DFT results

the reaction SiCl3CH3* → CH3* + SiCl3* on Si-terminated ZrSi2(021) (axes c < a < b) was studied in optB88-vdW//rev-vdW-DF2 (remark: not checked against measurements), where its surface reaction energy ΔE, each adsorbate in its own cell equals -1.02 eV.
Within ωB97M-V/C-PCM//B3LYP-D4 with no outer waters, the aqueous equilibrium [Y(H2O)8]³⁺ + C2H4O7P2⁴⁻ ⇌ [Y(C2H5O7P2)(OH)(H2O)6]⁻ + H2O (ligand, in any protonation state: 1-hydroxyethane-1,1-diphosphonate) (remark: the same calculation in ωB97M-V/SMD missed its lab check) is found to have a decadic logarithm of the complexation constant at 25 °C of 52.0.
CH2C(CH)O* → CH2C(C)O* + H* on Pt(111) was studied in r²SCAN+rVV10//rev-vdW-DF2 (remark: the same calculation in rev-vdW-DF2 missed its lab check), where its activation energy from the adsorbed reactant equals 0.42 eV.
Within PBE0-D3(BJ)/SMD//B3LYP-D4, the aqueous cleavage of the Si-O bond of SiF3-OGe(OH)3 (a cluster model of SiGe's oxide) by water (helped by H3PO4) (3 added explicit waters, c(etchant) = 1 mol/L, along the associative path) (remark: this method missed its lab check) is found to have a Gibbs free energy of activation ΔG‡ at 25 °C for the greatest climb from the reactants or any previously reached minimum of 44.2 kJ mol⁻¹ and a log10 of the pseudo-first-order Eyring rate constant per bond in s⁻¹ at 25 °C and 1 mol/L etchant of 5.0.
The reaction SiF4(g) → SiF3* + F* (dissociative adsorption; the two halves go to the two atoms of one dimer) at whichever two nearby dimer atoms give the lowest path (bare Si and bare Si) on clean Si(001)-(2×1) surface (lateral cell area of 2.36 nm²) was studied in transition-state theory on HSE06-D3(BJ)//r²SCAN+rVV10 (remark: r2SCAN+rVV10 missed its lab check on barriers), where its log10 r (r in s⁻¹ per free site), from the gas phase at 1 Torr and 400 °C equals 0.9, its log10 r (r in s⁻¹ per free site), from the gas phase at 1 Torr and 600 °C equals 1.3, its log10 r (r in s⁻¹ per free site), from the gas phase at 1 Torr and 800 °C equals 1.5, its log10 r (r in s⁻¹ per free site), from the gas phase at 1 Torr and 1000 °C equals 1.7, its log10 of the rate constant in s⁻¹ from the adsorbed state at 400 °C equals 8.1 and its log10 of the rate constant in s⁻¹ from the adsorbed state at 600 °C equals 8.9.
Within HSE06, interstitial Si inside the layer in free-standing monolayer 2H-MoSe2 (remark: the same atoms are lower as another defect; such values missed their lab check) is found to have a (1+/0) charge transition level above the VBM of -0.12 eV, a (1+/0) charge transition level below the CBM of 2.09 eV and a vacuum-aligned ε(+1/0) of -5.84 eV.
An O atom (bonded to 1 In and 3 Zn; 3.18 Å from the defect) at an O vacancy (charge +2; the missing O was bonded to 2 In and 2 Zn; nearest metals Zn at 1.9 Å, In at 2.2 Å, In at 2.3 Å, Zn at 2.6 Å and Ga at 3.2 Å) in non-crystalline In–Ga–Zn oxide with [In]:[Ga]:[Zn] = 5:1:6 was studied in r2SCAN (remark: not checked against measurements; a learned potential made the glass; without the cell's charged background, about 0.2 eV higher per unit of positive charge; with the core hole its sign may differ), where its ΔEB(O 1s, initial state) with respect to the pristine-film O average equals 0.14 eV and its initial-state O 1s core-level binding energy shift relative to the same atom in the defect-free structure equals 0.01 eV.
Within transition-state theory on optB88-vdW//r²SCAN+rVV10, MoOF4 adsorbed on a-Al2O3 with an OH site density of 7.2 sites/nm² (10 Pa gas pressure, 1.11 nm² cell) (remark: not checked against measurements; one patch of a glass that a learned potential made; the reference surface relaxed to a lower form; the slab has a lower form) is found to have a log10 of the equilibrium site occupancy (fraction of sites) by the intact molecule at 250 °C, neglecting reactions of 0.0.
AlN (space group P6_3mc) (hexagonal wurtzite, hydrostatic pressure held at 8 GPa, shear in the (0001)[1-100] system, other stresses kept at their hydrostatic values, stress and strain zeroed after pressurization) was studied in r2SCAN, where its enthalpy per atom relative to the unsheared state at a shear strain of 1.4% equals 0.8 meV/atom, its enthalpy per atom relative to the unsheared state at a shear strain of 3.5% equals 4.8 meV/atom, its enthalpy per atom relative to the unsheared state at a shear strain of 7% equals 19.1 meV/atom, its enthalpy per atom relative to the unsheared state at a shear strain of 10.5% equals 42.1 meV/atom, its enthalpy per atom relative to the unsheared state at a shear strain of 14% equals 72.7 meV/atom and its enthalpy per atom relative to the unsheared state at a shear strain of 17.5% equals 109.8 meV/atom.
Within r²SCAN-D4//PBE0-D3(BJ), the gas-phase reaction YF3 → YF2 + F (remark: not checked against measurements) is found to have a ΔH_diss(298 K) of the bond of 643.2 kJ mol⁻¹.
Within RPBE//r²SCAN+rVV10, the reaction O-H* + AlMe2(OiPr) → O-AlMe(OiPr)* + CH4 (first ligand exchange) on amorphous SiO2 surface bearing 4.1 OH groups per nm² (lateral cell area of 1.45 nm²) (remark: not checked against measurements; includes a rearrangement after desorption; one patch of a glass that a learned potential made; the reference surface relaxed to a lower form) is found to have an energy of desorption of the gaseous product of -0.73 eV.
Within rev-vdW-DF2, the reaction Mo(NH)Br4* → MoBr4* + NH* on Mo/N-terminated β-Mo2N(001) (remark: this method puts whole depositions too far uphill) is found to have a surface reaction energy ΔE, each adsorbate in its own cell of -0.62 eV.
Within transition-state theory on rev-vdW-DF2//r²SCAN+rVV10, the reaction Ru(dmbd)(CO)3 → C9H9O3Ru* + H* (by C-H scission; Ru(dmbd)(CO)3 = tricarbonyl(2,3-dimethylbutadiene)ruthenium) on amorphous MoO3 with 4.1 OH per nm² (a model of molybdenum's native oxide) (1.46 nm² cell, gas at 10 Pa) (remark: this method missed its lab check on sticking probabilities; an electron probably moves on adsorption; from a constrained structure, not a true saddle; one patch of a glass that a learned potential made; with estimated vibrations) is found to have a lg(k/s⁻¹) for the reaction starting from the adsorbed state, 250 °C of -0.1.
Within r2SCAN, a Re_Si center in CoSi2 (space group Fm-3m) is found to have a relaxation volume in a 192-site supercell of 4.8 Å³, a shortest defect–Co distance of 2.30 angstrom and a Bader charge of the Re defect atom of 0.28 e.
A Si_Zr center in monoclinic ZrO2 (charge 0, C1 symmetry, local vibrational mode: the 2nd highest of 3) was studied in r2SCAN (remark: the structure may be metastable in r2SCAN), where its fraction of the mode's kinetic energy on one O atom 1.66 Å from the defect Si atom equals 0.41, its fraction of the mode's kinetic energy on one O atom 1.67 Å from the defect Si atom equals 0.29, its mode kinetic energy fraction on the defect Si equals 0.18 and its fraction of the mode's kinetic energy on one O atom 1.64 Å from the defect Si atom equals 0.06.
HfCl4 adsorbed on a full inhibitor layer of butanethiol (bound by BuSH → C4H9S* + H*; 4.4 per nm²) on bare NiSi(010), in the setting Pnma, whose b is the shortest axis (1.13 nm² cell, gas at 10 Pa) was studied in transition-state theory on rev-vdW-DF2//r²SCAN+rVV10 (remark: not checked against measurements; the slab has a lower form; with estimated vibrations), where its log10 of the equilibrium site occupancy (fraction of sites) by the intact molecule at 250 °C, neglecting reactions equals -8.2.
Within B2GP-PLYP-D3(BJ)//ωB97X-D3(BJ), the gas-phase dissociation MeSH → SMe + H (parent molecule: methanethiol) (remark: not checked against measurements) is found to have a dissociation energy at 0 K of 3.55 eV.
O-site vacancy in a low-density amorphous InGaZnO4 model (5.53 g/cm³) (32 sampled electron trap sites, EF at the CBM) was studied in HSE06 (remark: a learned potential made the glass; not checked against measurements), where its sites stable in the 0 charge state, as a share of all sites equals 62 % and its sites stable in the +2 charge state, as a share of all sites equals 38 %.
Within r²SCAN ΔSCF on r²SCAN+rVV10 geometries, a C atom (bonded to 2 H, O and C) of intact adsorbed BuOH on O-covered Mo(110) (0.50 ML, threefold sites, 2×1) (coverage 0.89 × 10¹⁴ cm⁻²) (remark: its lab check passed, but had no case like this) is found to have a C 1s core-level binding energy relative to EF (calibrated against one experimental peak) of 286.61 eV.
An Au_Si center in 4H-SiC (h configuration on the Si sublattice, M(q = 0) = 3 μ_B, M(q = -1) = 2 μ_B) was studied in DD-r²SCAN (remark: such values missed their lab check), where its emission linewidth at 0 K for electron capture by the 0 charge state equals 0.31 eV and its emission bandwidth at 0 K for hole capture by a center of charge -1 equals 0.31 eV.
Within HSE06 + Boltzmann transport with a constant relaxation time, BaPd2P2 (space group P4/mmm) (DFT-r2SCAN optimised crystal structure) (remark: the same calculation in r2SCAN missed its lab check on Hall coefficients for a constant mean free path; so anisotropic that a polycrystal's value can lie far from the mean) is found to have a weak-field ordinary Hall coefficient at 295 K with the magnetic field along the a axis of 3.48 ×10⁻¹⁰ m³/C, an ordinary weak-field Hall coefficient at 295 K with the field along the c axis (negative for electron-like carriers) of -1.24 ×10⁻¹⁰ m³/C and an ordinary Hall coefficient R0 in the weak-field limit at 295 K, averaged over directions (negative for electron-like carriers) of 1.91 ×10⁻¹⁰ m³/C.
Within HSE06 (relaxed in HSE06), O-site N in amorphous Ga-Zn mixed oxide ([Ga]:[Zn] = 1:1) (O site, original bond lengths 1.89 Å (Ga) and 1.94, 1.97, 2.05 Å (Zn)) (remark: a learned potential made the glass; not checked against measurements, and a related check on crystals missed; one site in one model) is found to have a (1+/0) charge transition level below the CBM of 1.42 eV, a (0/1−) charge transition level below the CBM of 1.66 eV, a (1+/1−) charge transition level above the VBM of 1.41 eV, a (1+/0) charge transition level above the VBM of 1.53 eV and a (0/1−) charge transition level above the VBM of 1.29 eV.
Within PBEsol, polar orthorhombic (Pca21) Hf0.5Zr0.5O2 with Y on 6.25% of the cation sites, Ce on 3.12% of the cation sites and compensating vacancies on 1.56% of the O sites (stress-free, one quasi-random Zr15Hf14Y2CeO63 cell, single domain, axis 1 the long one and 3 along the polarization as counted from fluorite) (remark: not checked against measurements) is found to have a second-order elastic constant C44 of 78 GPa, a second-order elastic constant C55 of 76 GPa and a second-order elastic constant C66 of 107 GPa.
Within r²SCAN-D4//ωB97X-D3(BJ), the polar dissociation of an isolated MgI2 molecule to MgI⁺ and I⁻ by electron impact (remark: not checked against measurements) is found to have a thermochemical threshold at 0 K of 7.86 eV.